Simulation summary

formula & symmetry & case & method & remark & result \\
\hline
β-Si3N4 & P63/m & interstitial B & r2SCAN & - & distance from the B atom to its nearest neighbour, N (charge +3) 1.44 Å; distance from the B atom to its nearest neighbour, N (charge -3) 1.64 Å \\
ScAl7N8 & Cm & B on N's site, an ordered alloy, on the 2a site with 4 Al neighbours at a mean 1.94 Å & DD-RSH-CAM & - & distance from the B atom to its nearest neighbour, N (charge +4) 1.47 Å; displacement of the B atom from the lattice site (charge +4) 1.89 Å; distance from the B atom to its nearest neighbour, Al (charge +1) 2.20 Å; displacement of the B atom from the lattice site (charge +1) 0.03 Å; distance from the B atom to its nearest neighbour, Al (charge 0) 2.12 Å; displacement of the B atom from the lattice site (charge 0) 0.03 Å \\
wurtzite AlN & P63mc, No. 186 & boron atom occupying a nitrogen lattice site & HSE06 & this charge state isn't settled & distance from the B atom to its nearest neighbour, N (charge +4) 1.48 Å; displacement of the B atom from the lattice site (charge +4) 1.88 Å; distance from the B atom to its nearest neighbour, N (charge +3) 1.56 Å; displacement of the B atom from the lattice site (charge +3) 1.87 Å; distance from the B atom to its nearest neighbour, Al (charge +1) 2.12 Å; displacement of the B atom from the lattice site (charge +1) 0.02 Å \\
Ta3N5 & Cmcm & B on N's site, on the 4c site with 4 Ta neighbours at a mean 2.14 Å & HSE06 & - & distance from the B atom to its nearest neighbour, N (charge 0) 1.44 Å; displacement of the B atom from the lattice site (charge 0) 2.20 Å; distance from the B atom to its nearest neighbour, Ta (charge -2) 2.09 Å; displacement of the B atom from the lattice site (charge -2) 0.05 Å \\
wurtzite InN & P63mc, No. 186 & boron atom occupying a nitrogen lattice site & r2SCAN & - & distance from the B atom to its nearest neighbour, N (charge +2) 1.30 Å; displacement of the B atom from the lattice site (charge +2) 2.99 Å \\
Si2CN4 & Aea2 & interstitial B & HSE06 & - & distance from the B atom to its nearest neighbour, N (charge +3) 1.44 Å; distance from the B atom to its nearest neighbour, N (charge +1) 1.32 Å; distance from the B atom to its nearest neighbour, N (charge 0) 1.34 Å; distance from the B atom to its nearest neighbour, N (charge -1) 1.47 Å; distance from the B atom to its nearest neighbour, N (charge -2) 1.48 Å; distance from the B atom to its nearest neighbour, C (charge -3) 1.57 Å \\
GaAl7N8 & Cm & B on Al's site, an ordered alloy, on the 4b site with 4 N neighbours at a mean 1.89 Å & HSE06 & - & distance from the B atom to its nearest neighbour, N (charge +2) 1.58 Å; displacement of the B atom from the lattice site (charge +2) 0.19 Å; distance from the B atom to its nearest neighbour, N (charge 0) 1.65 Å; displacement of the B atom from the lattice site (charge 0) 0.03 Å \\
YAl3N4 & Cm, No. 8 & boron interstitial defect, ordered alloy & HSE06 & the guest may have taken a host atom's site & distance from the B atom to its nearest neighbour, N (charge +3) 1.58 Å \\